Computed values

Task: estimate the DFT-HSE06 result for the (110) face of Cr2 Ta1 W1 (Fm3̄m) (8.6-Å-thick slab) (remark: doubtful: it includes the strain energy of another functional's geometry).
Answer: γ_surf 3.5 J m⁻²

Q: What does DFT (LDA) give for the (112̄0) face of Sc2 Te3 (R3̄) (10.6-Å-thick slab) (remark: doubtful: it includes the strain energy of another functional's geometry)?
A: The γ_surf is 0.7 J m⁻².

Q: What does DFT-HSE06 give for the (100) face of Rh2 Sb1 (Pnma) (8.5-Å-thick slab) (remark: doubtful: it includes the strain energy of another functional's geometry)?
A: The γ_surf is 1.4 J m⁻².

Q: What does r²SCAN+rVV10 give for the (110) face of Ge1 Mn2 Ta1 (Fm3̄m) (6.2-Å-thick slab)?
A: The γ_surf is 1.8 J m⁻².

Q: What does vdW-DF2 give for the (010) face of K2 Ni3 Se4 (Fddd) (10.4-Å-thick slab) (remark: doubtful: it includes the strain energy of another functional's geometry)?
A: The γ_surf is 0.7 J m⁻².

Q: What does r²SCAN+SOC give for the (100) surface of TaNb2C3 (P4/nmm) (6.3 Å film)?
A: The γ_surf is 3.3 J m⁻².

Task: estimate the HISS result for the (010) face of Au1 Ba1 S3 Sc1 (P2₁/m) (5.9-Å-thick slab) (remark: doubtful: it includes the strain energy of another functional's geometry).
Answer: γ_surf 0.7 J m⁻²

Task: estimate the DFT-r2SCAN result for the (11-20) surface of YNi4Ga2Al (R-3m) (6.0 Å film).
Answer: γ_surf 1.7 J m⁻²

Task: estimate the DFT-r2SCAN result for the (11-20) surface of AlSnO3 (P-31m) (7.5 Å film) (remark: doubtful: a missing or small moment may come from starting with too little spin, or none).
Answer: γ_surf 0.9 J m⁻²

Q: What does DFT-PBEsol give for the (110) face of Zn1 Zr5 (P4/mmm) (4.5-Å-thick slab)?
A: The γ_surf is 1.6 J m⁻².

Q: What does vdW-DF3-opt2 give for the (010) face of Co1 V5 (Cmmm) (12.2-Å-thick slab) (remark: doubtful: it includes the strain energy of another functional's geometry)?
A: The γ_surf is 3.2 J m⁻².

Q: What does DFT-HSE06 give for the (110) surface of Fr4HfTe4 (I-42m) (16.4 Å film) (remark: doubtful: it includes the strain energy of another functional's geometry)?
A: The γ_surf is 0.2 J m⁻².

Task: estimate the DFT-r2SCAN result for the (101̄0) face of Br2 I1 K1 (R3̄m) (9.1-Å-thick slab).
Answer: γ_surf 0.1 J m⁻²

Q: What does SevenNet-l3i5 (machine-learned potential) give for the (110) surface of AlY (Pm-3m) (10.1 Å film)?
A: The γ_surf is 0.8 J m⁻².

Task: estimate the DFT-r2SCAN result for the (101̄0) face of Al1 Sb2 Sr6 (P6̄2m) (7.5-Å-thick slab) (remark: doubtful: it includes the strain energy of another functional's geometry).
Answer: γ_surf 0.4 J m⁻²

Q: What does DFT-r2SCAN give for the (112̄0) face of Ga2 Se1 Y2 (R3̄m) (6.1-Å-thick slab)?
A: The γ_surf is 1.3 J m⁻².